Simulation summary

formula	symmetry	method	net moment [μB per atom]
Ni2Pd6Zn	Fmmm	r2SCAN meta-GGA	0.34
La3Cu2	I4/mmm	r2SCAN meta-GGA	0.13
KAmSiSe4	P21	r2SCAN+rVV10	0.86
Nb12MnAl3	Pmmm	r2SCAN meta-GGA	0.02